monoclinic HfO$_2$ [#14], Ca$_{\mathrm{Hf}}$–S$_{\mathrm{O}}$, defect charge 0, O site with CN = 3, host d(O–Hf) = 2.04–2.14 Å
functional: r2SCAN meta-GGA
remark: such values missed their lab check
O 1s binding energy shift relative to defect-free bulk in the initial-state approximation (single atom 1.8 Å from the defect centre): 1.80 eV
initial-state O 1s ΔBE referenced to the defect-free host (1 atom, distance to defect center 2.3 Å, algebraic minimum over 2 nonequivalent sites at that distance): -0.37 eV
O 1s BE shift vs. defect-free bulk in the initial-state approximation (single atom 2.3 Å from the defect centre, higher-valued of 2 environments at this distance): -0.21 eV
O 1s binding energy shift relative to defect-free bulk in the initial-state approximation (single atom 3.0 Å from the defect centre): -0.26 eV
initial-state O 1s ΔBE referenced to the defect-free host (1 atom, distance to defect center 3.2 Å, algebraic minimum over 2 nonequivalent sites at that distance): -0.16 eV
O 1s BE shift vs. defect-free bulk in the initial-state approximation (single atom 3.2 Å from the defect centre, higher-valued of 2 environments at this distance): 0.15 eV

ZrSiO4 [I41/amd], interstitial Cl, with the pure elements as reservoirs
functional: r2SCAN with HSE06 band edges
remark: a lower state may be missing; not checked against measurements
midgap formation energy: 5.34 eV
defect charge state q (E$_F$ at midgap): -1 e

Q³ α-cristobalite SiO$_2$(101) surface (4.9 SiOH nm⁻²), band of the O-H stretch of OH bonded to Hf (one mode per cell) at the reacting site after the step Hf-O-H* + GaMe3 → Hf-O-GaMe2* + CH4 (earlier: HfCl4 binds at O-H and loses Cl as HCl, then H2O replaces the grafted group's Cl with OH, releasing HCl (three times)), cell covering 1.6 square nanometres
functional: r2SCAN+rVV10
remark: the product may have lower forms
average length of the bonds undergoing the stretching vibration: 0.958 Å
Cartesian harmonic force constant k coupling the two atoms along their bond: 51.2 eV/Å²

C-substituted perovskite BaZrO$_3$ (1 C on Zr sites per 8 formula units), unstressed R3m structure, pseudo-cubic axes ordered a ≤ b ≤ c
functional: PBEsol on r2SCAN+rVV10 geometries
remark: not checked against measurements; its symmetry isn't settled
average Born effective charge of Ba along the a axis: 2.76 e
mean Ba BEC along b: 2.76 e
mean cc component of the Born effective charge tensor of Ba: 2.76 e
average Born effective charge of Zr along the a axis: 5.64 e
mean Zr BEC along b: 5.64 e
mean cc component of the Born effective charge tensor of Zr: 5.64 e